{"formula": "gaseous RuF2", "case": "name: ruthenium difluoride", "xc": "ωB97M-V//ωB97X-D3(BJ)", "ground-state spin multiplicity": 5}
{"formula": "gaseous NiCl2(AsH3)⁻", "case": "anion of: (arsine)dichloronickel", "xc": "ωB97M-V//ωB97X-D3(BJ)", "ground-state spin multiplicity": 2}
{"formula": "gaseous SrH⁻", "case": "anion of: strontium monohydride", "xc": "ωB97M-V//ωB97X-D3(BJ)", "ground-state spin multiplicity": 1}
{"formula": "gaseous PtF3⁺", "case": "cation of: platinum trifluoride", "xc": "ωB97M-V//ωB97X-D3(BJ)", "remark": "a ground state's spin is unsure", "ground-state spin multiplicity": 3}
{"formula": "gaseous Hf(OtBu)2⁻", "case": "anion of: bis(tert-butoxo)hafnium", "xc": "ωB97M-V//ωB97X-D3(BJ)", "ground-state spin multiplicity": 2}
{"formula": "gaseous TiMeF⁺", "case": "cation of: fluoro(methyl)titanium", "xc": "ωB97M-V//ωB97X-D3(BJ)", "ground-state spin multiplicity": 2}
{"formula": "gaseous MoOCl2⁻", "case": "anion of: dichlorooxomolybdenum", "xc": "ωB97M-V//ωB97X-D3(BJ)", "ground-state spin multiplicity": 2}
{"formula": "gaseous ZrFCl2⁻", "case": "anion of: dichlorofluorozirconium", "xc": "ωB97M-V//ωB97X-D3(BJ)", "remark": "a ground state's spin is unsure", "ground-state spin multiplicity": 1}
{"formula": "gaseous FeF2(CO)", "case": "name: carbonyldifluoroiron", "xc": "ωB97M-V//ωB97X-D3(BJ)", "ground-state spin multiplicity": 5}